Computed values

Calculations on the aqueous cleavage of the Si-N bond of Si(OH)3-NH2 (a cluster model of silicon nitride) by NH2OH (by its O) (3 further explicit waters, etchant at 1 mol/L, associative path) with ωB97M-V/C-PCM//B3LYP-D4 (remark: this method missed its lab check; the change with temperature is unreliable; ωB97M-V's Si-N barriers are far below those from measured etch rates) yield a log10 k (Eyring, per bond, k in s⁻¹, 80 °C, 1 M etchant) of 2.2. Calculations on the aqueous cleavage of the Si-O bond of Si(OH)3-OH by HF with H3O⁺ (3 further explicit waters, etchant at 1 mol/L, its parts already together, associative path) with DLPNO-CCSD(T)/CBS//B3LYP-D4 plus ωB97M-V/SMD solvation (remark: this method missed its lab check; the change with temperature is unreliable) yield a log10(k_Eyring/s⁻¹) per bond at 80 °C with 1 mol/L pre-associated etchant of 1.3. Calculations on the aqueous oxidation of the Si-Si bond of Si(GeH3)2(OH)-SiH3 (a cluster model of SiGe) by peracetic acid (explicit solvation by 3 extra waters, 1 molar etchant, oxidation in more than one elementary step) with LC-ωPBE-D3(BJ)/SMD//B3LYP-D4 (remark: this method missed its lab check; the change with temperature is unreliable) yield a log10 k (Eyring, per bond, k in s⁻¹, 80 °C, 1 M etchant) of -5.0. Calculations on Si–F bond cleavage in Si(OH)₂F-F by H2O in aqueous solution (pure water, 3 explicit water molecules added, via the associative pathway) with r2SCAN-D4/SMD//B3LYP-D4 (remark: this method missed its lab check; the change with temperature is unreliable) yield a decadic logarithm of the Eyring–Polanyi rate per bond in s⁻¹ at 80 °C in neat water of 6.0 and a decadic logarithm of the Eyring–Polanyi rate per bond in s⁻¹ at 160 °C in neat water of 5.7. With r2SCAN-D4/SMD//B3LYP-D4, we obtain for the attack of H₃PO₄ on Si(OH)₃-OSn(OH)₃ (a cluster representing tin silicate) that breaks the Si–O bond in water (3 additional explicit water molecules, 1 M etchant, associative mechanism) (remark: this method missed its lab check; the change with temperature is unreliable; the metal has fewer neighbors than in many solids, so may react far more easily than its film; the metal may hold too few waters; forms with a further bridge, which can be much lower, were left out) a log10 k (Eyring, per bond, k in s⁻¹, 80 °C, 1 M etchant) of 4.7 and a log10 k (Eyring, per bond, k in s⁻¹, 160 °C, 1 M etchant) of 6.2. With r2SCAN-D4/SMD//B3LYP-D4, we obtain for the aqueous cleavage of the Zn-O bond of Zn(OH)(H2O)2-OZn(OH)(H2O)2 (a cluster model of an oxide of In, Ga, Zn or Sn, such as IGZO or ITO) by two HF (pathway with the new ligand coordinating to the metal first, 3 additional explicit waters, preformed etchant complex at 1 mol/L) (remark: this method missed its lab check; the change with temperature is unreliable; the metal has fewer neighbors than in many solids, so may react far more easily than its film; the metal may hold too few waters; ωB97M-V's barriers on metals are below measured ones; forms with a further bridge, which can be much lower, were left out) a log10(k_Eyring/s⁻¹) per bond at 80 °C with 1 mol/L pre-associated etchant of 8.2. With PBE0-D3(BJ)/SMD//B3LYP-D4, we obtain for Si–O bond cleavage by aqueous HF₂⁻ at SiF₂-O in the SiF₂O(SiH₂O)₂ ring (a cluster model of strained SiO₂) (3 additional explicit water molecules, 1 M etchant, associative mechanism) (remark: this method missed its lab check; the change with temperature is unreliable) a log10 k (Eyring, per bond, k in s⁻¹, 80 °C, 1 M etchant) of 7.0. Calculations on the cleavage of the Si–Cl bond in SiCl(OH)₂-Cl by aqueous HF (3 additional explicit water molecules, 1 M etchant, associative mechanism) with LC-ωPBE-D3(BJ)/SMD//B3LYP-D4 (remark: this method missed its lab check; the change with temperature is unreliable) yield a log10 k (Eyring, per bond, k in s⁻¹, 80 °C, 1 M etchant) of 4.5. Calculations on the aqueous Si(OSiH₃)F₂-OSiH₃ + HF reaction (Si–O cleavage, SiO₂ cluster model) (4 additional explicit water molecules, 1 M etchant, associative mechanism) with LC-ωPBE-D3(BJ)/SMD//B3LYP-D4 (remark: this method missed its lab check; the change with temperature is unreliable) yield a log10 k (Eyring, per bond, k in s⁻¹, 80 °C, 1 M etchant) of 4.0. Calculations on the aqueous cleavage of the Si-Cl bond of SiCl2(OH)-Cl by acid hydrolysis with H3O⁺ (3 further explicit waters, etchant at 1 mol/L, associative path) with ωB97M-V/C-PCM//B3LYP-D4 (remark: this method missed its lab check; the change with temperature is unreliable; probably too high, as the hydronium must stay beside the bond) yield a log10 k (Eyring, per bond, k in s⁻¹, 80 °C, 1 M etchant) of -1.6 and a log10 k (Eyring, per bond, k in s⁻¹, 160 °C, 1 M etchant) of -1.0. With DLPNO-CCSD(T)/CBS//B3LYP-D4 plus ωB97M-V/SMD solvation, we obtain for the aqueous cleavage of the Si-F bond of Si(OSiH3)3-F (a cluster model of fluorinated SiO2) by water (3 further explicit waters, in pure water, associative path) (remark: this method missed its lab check; the change with temperature is unreliable) a decadic logarithm of the Eyring–Polanyi rate per bond in s⁻¹ at 80 °C in neat water of -1.4 and a decadic logarithm of the Eyring–Polanyi rate per bond in s⁻¹ at 160 °C in neat water of -0.6. With PBE0-D3(BJ)/SMD//B3LYP-D4, we obtain for the aqueous cleavage of the Ge-H bond of GeH(GeH3)2-H (a cluster model of germanium) by HF with H3O⁺ (extra explicit H2O: 3, etchant: 1 mol/L, preassociated, pathway: direct, no adduct) (remark: this method missed its lab check; the change with temperature is unreliable; ωB97M-V's barriers for Ge and SiGe are far above those from measured etch rates) a log10(k_Eyring/s⁻¹) per bond at 80 °C with 1 mol/L pre-associated etchant of -7.8. Calculations on the wet-etch step in which aqueous H₂F₃⁻ breaks the Si-H bond of the silicon model cluster Si(SiH₃)₃-H (3 additional explicit water molecules, 1 M etchant, associative mechanism) with PBE0-D3(BJ)/SMD//B3LYP-D4 (remark: this method missed its lab check; the change with temperature is unreliable) yield a log10 k (Eyring, per bond, k in s⁻¹, 80 °C, 1 M etchant) of -0.7. Calculations on the aqueous cleavage of the Si-Cl bond of Si(OSiH3)2(OH)-Cl (a cluster model of SiO2 with leftover Cl) by acid hydrolysis with H3O⁺ (3 further explicit waters, etchant at 1 mol/L, associative path) with ωB97M-V/C-PCM//B3LYP-D4 (remark: this method missed its lab check; the change with temperature is unreliable; probably too high, as the hydronium must stay beside the bond) yield a log10 k (Eyring, per bond, k in s⁻¹, 80 °C, 1 M etchant) of -0.6 and a log10 k (Eyring, per bond, k in s⁻¹, 160 °C, 1 M etchant) of -0.2. Calculations on the Si(GeH₃)₂(OH)-H + CH3CO3H reaction in water (Si-H bond oxidation, SiGe cluster model) (explicit solvation by 3 extra waters, 1 molar etchant, oxidation in more than one elementary step) with LC-ωPBE-D3(BJ)/SMD//B3LYP-D4 (remark: this method missed its lab check; the change with temperature is unreliable) yield a log10 k (Eyring, per bond, k in s⁻¹, 80 °C, 1 M etchant) of -6.0. Calculations on Hf-N cleavage by F⁻(aq) in Hf(OH)₃-NH₂ (oxidized Hf nitride surface, cluster model) (extra explicit waters: 3, etchant: 1 M, path: new group binds to the metal first) with ωB97M-V/C-PCM//B3LYP-D4 (remark: this method missed its lab check; the change with temperature is unreliable; the metal has fewer neighbors than in many solids, so may react far more easily than its film; the metal may hold too few waters; ωB97M-V's barriers on metals are below measured ones) yield a log10 k (Eyring, per bond, k in s⁻¹, 80 °C, 1 M etchant) of 4.9. Calculations on the rupture of the Zr–N bond of Zr(OH)₃-NH₂ (a molecular model of the oxidised surface of zirconium nitride) by the OH⁻ anion in water (3 extra explicit H2O, [etchant] = 1 M, hydrolysis pathway) with LC-ωPBE-D3(BJ)/SMD//B3LYP-D4 (remark: this method missed its lab check; the change with temperature is unreliable; the metal has fewer neighbors than in many solids, so may react far more easily than its film; the metal may hold too few waters; ωB97M-V's barriers on metals are below measured ones) yield a log10 k (Eyring, per bond, k in s⁻¹, 80 °C, 1 M etchant) of 6.5. Calculations on the aqueous oxidation of the Si-Si bond of SiH2-SiH2 in the ring SiH2(SiH2)3 (a cluster model of amorphous silicon) by HO2⁻ (explicit solvation by 3 extra waters, 1 molar etchant, oxidation in more than one elementary step) with PBE0-D3(BJ)/SMD//B3LYP-D4 (remark: this method missed its lab check; the change with temperature is unreliable) yield a log10 k (Eyring, per bond, k in s⁻¹, 80 °C, 1 M etchant) of 7.3. With PBE0-D3(BJ)/SMD//B3LYP-D4, we obtain for the rupture of the boron–oxygen bond of B(OH)₂–OSi(OH)₃, a molecular model of borosilicate glass, through H₃O⁺-mediated acid hydrolysis in water (1 further explicit water, etchant at 1 mol/L, associative path) (remark: this method missed its lab check; the change with temperature is unreliable; with so few waters the separated reactants lie too high, so the etchant seems too reactive) a log10 k (Eyring, per bond, k in s⁻¹, 80 °C, 1 M etchant) of 0.8 and a log10 k (Eyring, per bond, k in s⁻¹, 160 °C, 1 M etchant) of 1.5. With LC-ωPBE-D3(BJ)/SMD//B3LYP-D4, we obtain for the H₃PO₄-aided aqueous reaction of water with the SiGe model cluster GeH₂(SiH₃)-SiH₃ that breaks the Ge–Si bond (direct mechanism with no adduct intermediate, 3 additional explicit waters, etchant concentration 1 mol/L) (remark: this method missed its lab check; the change with temperature is unreliable; ωB97M-V's barriers for Ge and SiGe are far above those from measured etch rates) a log10 k (Eyring, per bond, k in s⁻¹, 80 °C, 1 M etchant) of -19.8 and a log10 k (Eyring, per bond, k in s⁻¹, 160 °C, 1 M etchant) of -15.5. Calculations on the acid-hydrolytic rupture of the Si–N linkage of Si(NHSiH₃)₃-NH₂ (a molecular model of silicon nitride) by H₃O⁺ in aqueous media (3 additional explicit water molecules, 1 M etchant, associative mechanism) with r2SCAN-D4/SMD//B3LYP-D4 (remark: this method missed its lab check; the change with temperature is unreliable; ωB97M-V's Si-N barriers are far below those from measured etch rates) yield a log10 k (Eyring, per bond, k in s⁻¹, 80 °C, 1 M etchant) of 8.0 and a log10 k (Eyring, per bond, k in s⁻¹, 160 °C, 1 M etchant) of 7.4. Calculations on the aqueous cleavage of the Si-O bond of Si((CH2)3NH2)(OH)2-OSiH3 (a cluster model of a low-k film or a silane's monolayer) by HF2⁻ (3 additional explicit water molecules, 1 M etchant, associative mechanism) with ωB97M-V/C-PCM//B3LYP-D4 (remark: this method missed its lab check; the change with temperature is unreliable) yield a log10 k (Eyring, per bond, k in s⁻¹, 80 °C, 1 M etchant) of 4.1. With PBE0-D3(BJ)/SMD//B3LYP-D4, we obtain for the aqueous cleavage of the Si-C bond of SiF-CH2 at a corner of the cage Si4(CH2)6, whose other corners bear H (a cluster model of SiC) by HF (3 additional explicit water molecules, 1 M etchant, associative mechanism) (remark: this method missed its lab check; the change with temperature is unreliable) a log10 k (Eyring, per bond, k in s⁻¹, 80 °C, 1 M etchant) of -14.4. Calculations on aqueous Ga-O scission with H₂O₂ as the etching species (no O-O cleavage, GaF₂(H₂O)-OGa(OH)₂(H₂O) cluster for Ga₂O₃) (extra explicit waters: 3, etchant: 1 M, path: new group binds to the metal first) with ωB97M-V/C-PCM//B3LYP-D4 (remark: this method missed its lab check; the change with temperature is unreliable; the metal has fewer neighbors than in many solids, so may react far more easily than its film; the metal may hold too few waters; ωB97M-V's barriers on metals are below measured ones; forms with a further bridge, which can be much lower, were left out) yield a log10 k (Eyring, per bond, k in s⁻¹, 80 °C, 1 M etchant) of 4.6. With ωB97M-V/C-PCM//B3LYP-D4, we obtain for the aqueous SiF₃-OSi(OH)₃ + H₂SO₄ reaction (Si–O cleavage, SiO₂ cluster model) (explicit solvation by 3 extra waters, 1 molar etchant in preassociated form, associative channel) (remark: this method missed its lab check; the change with temperature is unreliable) a log10(k_Eyring/s⁻¹) per bond at 80 °C with 1 mol/L pre-associated etchant of 1.8 and a log10(k_Eyring/s⁻¹) per bond at 160 °C with 1 mol/L pre-associated etchant of 1.8. Calculations on HF₂⁻ attack on cluster-modeled low-k organosilicate (Si(CH₃)₂(OH)-OH) in water with Si-O bond rupture (3 additional explicit water molecules, 1 M etchant, associative mechanism) with DLPNO-CCSD(T)/CBS//B3LYP-D4 plus ωB97M-V/SMD solvation (remark: this method missed its lab check; the change with temperature is unreliable) yield a log10 k (Eyring, per bond, k in s⁻¹, 80 °C, 1 M etchant) of 1.9. With ωB97M-V/C-PCM//B3LYP-D4, we obtain for water-induced Y–O bond scission in aqueous Y(OH)₂(H₂O)-OY(OH)₂(H₂O) (a molecular model of Y₂O₃) (pure-water hydrolysis, 3 explicit water molecules added) (remark: this method missed its lab check; the change with temperature is unreliable; rough, as its top isn't a saddle; the metal has fewer neighbors than in many solids, so may react far more easily than its film; the metal may hold too few waters; ωB97M-V's barriers on metals are below measured ones; forms with a further bridge, which can be much lower, were left out) a decadic logarithm of the Eyring–Polanyi rate per bond in s⁻¹ at 80 °C in neat water of 6.3 and a decadic logarithm of the Eyring–Polanyi rate per bond in s⁻¹ at 160 °C in neat water of 7.5. Calculations on the aqueous cleavage of the Si-H bond of SiH(SiH3)2-H (a cluster model of silicon) by two HF (explicit solvation by 3 extra waters, 1 molar etchant in preassociated form, associative channel) with r2SCAN-D4/SMD//B3LYP-D4 (remark: this method missed its lab check; the change with temperature is unreliable) yield a log10(k_Eyring/s⁻¹) per bond at 80 °C with 1 mol/L pre-associated etchant of -1.0. With ωB97M-V/C-PCM//B3LYP-D4, we obtain for the cleavage by aqueous HF₂⁻ of the Si–N bond in the hydrogen-rich nitride or polysilazane cluster model SiH₂(NH₂)-NHSiH₃ (3 additional explicit water molecules, 1 M etchant, associative mechanism) (remark: this method missed its lab check; the change with temperature is unreliable; probably overstates the barrier, as another protonated group would leave first; ωB97M-V's Si-N barriers are far below those from measured etch rates) a log10 k (Eyring, per bond, k in s⁻¹, 80 °C, 1 M etchant) of 3.8. With LC-ωPBE-D3(BJ)/SMD//B3LYP-D4, we obtain for the aqueous cleavage of the Si-H bond of Si(SiH3)(CH3)(OH)-H (a cluster model of silicon with carbon) by HF2⁻ (3 additional explicit water molecules, 1 M etchant, associative mechanism) (remark: this method missed its lab check; the change with temperature is unreliable) a log10 k (Eyring, per bond, k in s⁻¹, 80 °C, 1 M etchant) of 1.2. With LC-ωPBE-D3(BJ)/SMD//B3LYP-D4, we obtain for Si–O scission (cluster: Si(CH₃)₂F-OSiH₃, model for: low-k OSG, etchant: HF, solvent: water) (3 additional explicit water molecules, 1 M etchant, associative mechanism) (remark: this method missed its lab check; the change with temperature is unreliable) a log10 k (Eyring, per bond, k in s⁻¹, 80 °C, 1 M etchant) of 0.8. With PBE0-D3(BJ)/SMD//B3LYP-D4, we obtain for Si-N bond breaking by H2O (H₃PO₄-assisted, aqueous, Si3N4 cluster model Si(NHSiH₃)(NH₂)₂-NHSiH₃) (3 additional explicit water molecules, 1 M etchant, associative mechanism) (remark: this method missed its lab check; the change with temperature is unreliable; probably overstates the barrier, as another protonated group would leave first; ωB97M-V's Si-N barriers are far below those from measured etch rates) a log10 k (Eyring, per bond, k in s⁻¹, 80 °C, 1 M etchant) of 7.0 and a log10 k (Eyring, per bond, k in s⁻¹, 160 °C, 1 M etchant) of 7.7.